1. Ru5Rh (R32), neutral C interstitial (C_i), Ru-rich case, periodic cell with 24 atoms: PET-OMAD-S (machine-learned potential) E_form 2.09 eV
2. MgCd2Te3 (P3m1), neutral Mg monovacancy (V_Mg) (site 1 of 2), relative to the pure elements, supercell of 36 atoms: r2SCAN E_form 4.25 eV
3. Pt9Pd2Zn (P4/mmm), neutral Pt monovacancy (V_Pt) (site 3 of 4), relative to the pure elements, supercell of 48 atoms: r2SCAN E_form 1.24 eV
4. Rb2KCoH6 (Fm-3m), neutral H monovacancy (V_H), relative to the pure elements, supercell of 40 atoms: LDA (remark: doubtful: it includes the strain energy of another functional's geometry) E_form 1.70 eV
5. Zr4PdAg (P4/mmm), neutral Pd monovacancy (V_Pd), relative to the pure elements, supercell of 24 atoms: HSE06 (remark: doubtful: it includes the strain energy of another functional's geometry) E_form 2.54 eV
6. BaHfS3 (Cmcm), neutral Ba monovacancy (V_Ba), relative to the pure elements, supercell of 30 atoms: PBEsol E_form 6.25 eV
7. Mo3ReS4Se4 (Pmm2), neutral H interstitial, 24-atom cell, from the pure elements: MACE-MPA-0 (machine-learned potential) (remark: doubtful: it includes the strain energy of another functional's geometry) E_form 0.83 eV
8. Y8GeAs3Te3 (R-3m), neutral H interstitial (H_i), relative to the pure elements, supercell of 30 atoms: PET-OMAD-S (machine-learned potential) E_form -0.77 eV
9. HgZn4S3Te2 (Cm), neutral Zn vacancy (next to 4 S), 30-atom cell, from the pure elements: HSE06 (remark: doubtful: it includes the strain energy of another functional's geometry) E_form 3.94 eV
10. SrMg6Ga2 (P4/mmm), neutral Mg monovacancy (V_Mg) (site 3 of 3), relative to the pure elements, supercell of 36 atoms: PBEsol E_form 1.27 eV
11. Ru6Al5P (Immm), neutral antisite Al on the Ru sublattice (Al_Ru) (next to 6 Al, 2 P and 6 Ru), relative to the pure elements, supercell of 24 atoms: HSE06 (remark: doubtful: it includes the strain energy of another functional's geometry) E_form -0.26 eV
12. WMoSSe3 (P-6m2), neutral antisite Se on the W sublattice (Se_W) (next to 6 S), relative to the pure elements, supercell of 36 atoms: HSE06+D3(BJ) (remark: doubtful: it includes the strain energy of another functional's geometry) E_form 5.49 eV
13. Al3PAsSb (P3m1), neutral P monovacancy (V_P) (site 2 of 2), relative to the pure elements, supercell of 48 atoms: PBEsol E_form 3.59 eV
14. Cd4Zn3S5Te2 (R3m), neutral S monovacancy (V_S) (site 3 of 5), relative to the pure elements, supercell of 42 atoms: PBEsol E_form 2.73 eV
15. Ti3PtSe6 (R-3), neutral Pt-on-Se antisite, 30-atom cell, from the pure elements: r2SCAN E_form 1.53 eV
16. CdZnO2 (Cm), neutral Zn monovacancy (V_Zn) (site 3 of 4), relative to the pure elements, supercell of 32 atoms: r2SCAN E_form 5.74 eV